Computed values

Crystal; Symmetry; Method; Result
MgNi6P4; P-6m2, #187; r²SCAN; "mean Bader basin volume (Mg) 5.4 Å³; mean Bader basin volume (Ni) 10.6 Å³; mean Bader basin volume (P) 15.2 Å³"
La6GeSb5; C2/m; r2SCAN+rVV10; "mean Bader basin volume (La) 24.6 Å³; mean Bader basin volume (Ge) 39.5 Å³; mean Bader basin volume (Sb) 44.3 Å³"
HfTi6In5; Immm, #71; r²SCAN; "mean Bader basin volume (Hf) 20.3 Å³; mean Bader basin volume (Ti) 14.5 Å³; mean Bader basin volume (In) 25.2 Å³"
Sr4NTe2; I4/mmm; r2SCAN+rVV10; "mean Bader basin volume (Sr) 21.0 Å³; mean Bader basin volume (N) 20.0 Å³; mean Bader basin volume (Te) 55.9 Å³"
NiSe3O9; Cc, #9; r2SCAN+U; "mean Bader basin volume (Ni) 8.9 Å³; mean Bader basin volume (Se) 11.1 Å³; mean Bader basin volume (O) 15.8 Å³"
Y3ScIr4; P4/mmm, #123; r²SCAN; "mean Bader basin volume (Y) 13.5 Å³; mean Bader basin volume (Sc) 9.8 Å³; mean Bader basin volume (Ir) 25.5 Å³"
MgNi9Ge2; P4/mmm, #123; r²SCAN; "mean Bader basin volume (Mg) 4.8 Å³; mean Bader basin volume (Ni) 11.7 Å³; mean Bader basin volume (Ge) 12.3 Å³"
Rb3AcNb2O8; P-3m1; r²SCAN; "mean Bader basin volume (Rb) 27.2 Å³; mean Bader basin volume (Ac) 22.1 Å³; mean Bader basin volume (Nb) 11.9 Å³; mean Bader basin volume (O) 20.1 Å³"
Li3NpV2Se6; P-1, #2; r²SCAN; "mean Bader basin volume (Li) 3.9 Å³; mean Bader basin volume (Np) 19.7 Å³; mean Bader basin volume (V) 11.4 Å³; mean Bader basin volume (Se) 31.6 Å³"
CsSrInBr6; P312, #149; r2SCAN+rVV10; "mean Bader basin volume (Cs) 40.2 Å³; mean Bader basin volume (Sr) 19.7 Å³; mean Bader basin volume (In) 15.2 Å³; mean Bader basin volume (Br) 43.0 Å³"
C6H8N2O6; P-1, #2; r2SCAN+rVV10; "mean Bader basin volume (C) 7.2 Å³; mean Bader basin volume (H) 2.7 Å³; mean Bader basin volume (O) 16.8 Å³; mean Bader basin volume (N) 14.5 Å³"
Rh3Zn2Ge; Cmmm, #65; r²SCAN; "mean Bader basin volume (Rh) 15.9 Å³; mean Bader basin volume (Zn) 10.5 Å³; mean Bader basin volume (Ge) 11.7 Å³"
NiTi2(PO4)3; R-3c, #167; r2SCAN+U; "mean Bader basin volume (Ni) 10.4 Å³; mean Bader basin volume (Ti) 7.3 Å³; mean Bader basin volume (P) 2.8 Å³; mean Bader basin volume (O) 15.1 Å³"
HfP2S7; Fddd, #70; r2SCAN+rVV10; "mean Bader basin volume (Hf) 12.4 Å³; mean Bader basin volume (P) 9.9 Å³; mean Bader basin volume (S) 27.3 Å³"
CaHfNi10; Pmmm, #47; r²SCAN; "mean Bader basin volume (Ca) 12.2 Å³; mean Bader basin volume (Hf) 13.5 Å³; mean Bader basin volume (Ni) 12.9 Å³"
Sc2HfZr; R3m, #160; r²SCAN; "mean Bader basin volume (Sc) 15.2 Å³; mean Bader basin volume (Hf) 32.3 Å³; mean Bader basin volume (Zr) 31.7 Å³"